Computed values

| crystal | space group | case | theory | result | experimental value |
|---|---|---|---|---|---|
| A15 V₃Ge | - | - | DFT-PBEsol | bulk modulus 202 GPa | bulk modulus = 169.2 GPa (298 K, adiabatic) |
| double perovskite La₂MgGeO₆ | - | - | r²SCAN for the defects, against the other code's G0W0 band edges | p-type doping limit above G0W0's valence-band top 1.69 eV; n-type doping limit below G0W0's conduction-band bottom 3.03 eV | - |
| tetragonal ordered InAs₀.₂₅P₀.₇₅ | I4̄2m, #121 | temperature: 300 | r²SCAN+rVV10 | lattice thermal conductivity along c at 300 K by the Boltzmann equation in r2SCAN 39.28 W/(m K); rise in the lattice thermal conductivity in r2SCAN with dispersion forces at 300 K with one isotope of each element 0.41 % | - |
| W3B2 | Cmmm | - | DFT (r2SCAN) | density 16.59 g/cm³; energy above competing phases 23 meV/atom; cohesive energy 7.55 eV/atom; states at Fermi level 0.38 per eV per atom | - |
| orthorhombic Sr₂Sc₂O₅ | Cmce, #64 | - | hybrid DFT (HSE06) | energy of formation -3.11 eV per atom | - |
| orthorhombic Tb₃Co₂Ge₃ | Cmcm, #63 | wavelength: 633, thickness: 10 | DFT (r2SCAN) | least plasma energy over polarisations 0.83 eV; ratio of the second-greatest to the greatest of the three principal plasma energies 0.45; reflectance at 633 nm 45 %; plasmonic quality −ε1/ε2 at 633 nm 0.00; lightness L* 71; redness a* 2 | - |
| tetragonal BaRh₂Ge₂ | I4/mmm, #139 | - | r²SCAN, with independent particles | film's extinction coefficient k at 365 nm 2.35; film's refractive index n at 365 nm 2.05 | - |
| monoclinic Ni₂Mn₃O₈ | C2/m, #12 | - | r²SCAN+U | density 5.26 g/cm³; energy above competing phases 29 meV/atom | - |
| FeB-type YPt | Pnma, #62 | - | G₀W₀@r²SCAN | lifetime of electrons at 2 eV by G0W0 6.4 fs; inelastic mean free path of electrons at 2 eV by G0W0 1.8 nm; inelastic mean free path of electrons at 5 eV by G0W0 0.5 nm; lifetime of holes at 2 eV by G0W0 10.0 fs; inelastic mean free path of holes at 2 eV by G0W0 1.7 nm | - |
| orthorhombic Co₄Ir₅ (031) surface | Immm, #71 | - | DFT (r2SCAN) | work function 4.85 eV | - |
| AgHgSeF | Pmma | - | DFT (r2SCAN) | net moment 0.00 μB per atom | - |
| cubic Ni₆ZnSn | Fm3̄m, #225 | - | DFT (r2SCAN) | net moment 0.23 μB per atom | - |